As2C2Ti3Zr (No. 156) / PET-OMat-S (machine-learned potential) / softest optical mode frequency at q = 0 (negative if unstable) 118.3 1/cm